DFT results

## orthorhombic Sc₂Co₃Ir₃B₄ in Cmmm, no. 65
PET-OMat-S (machine-learned potential) results
bulk modulus: 237 GPa

## hexagonal Hf₄AsN₂S in P-6m2, no. 187
PBEsol results
bulk modulus: 197 GPa

## trigonal SrInGeH in P3m1, no. 156
PBEsol results
bulk modulus: 45 GPa

## orthorhombic WV₂TaC₄ in Pmm2, no. 25
PBEsol results
bulk modulus: 339 GPa